Computed values

dissociation of adsorbed CH₃CH₂I into adsorbed CH₂CH₂I and H on Mo(110) with 1.7 preadsorbed ethylbenzene molecules per nm², 1.75 nm² cell, PhEt: ethylbenzene; optB88-vdW//rev-vdW-DF2 (remark: the same calculation in rev-vdW-DF2 missed its lab check on clean surfaces' barriers; the layer rearranges into a higher form than its reference, and a lower one may exist; the search may have missed a lower arrangement of the layer; any barrier to entering the layer is left out; the saddle is mainly another motion than the bond's breaking; a reactant or product has no intact minimum; further bonds break past the saddle); transition-state level on the energy profile, with the gas-phase reactant as zero -1.06 eV
reaction Ru(C6H6)(chd)* → Ru(cyclo[CH2CHCHCHCHCH])(C6H6)* + H* on Ru(10-15) precovered with 5.9 CO per nm², 1.69 nm² cell, chd: 1,3-cyclohexadiene; RPBE//rev-vdW-DF2 (remark: any barrier to entering the layer is left out); transition-state level on the energy profile, with the gas-phase reactant as zero 0.92 eV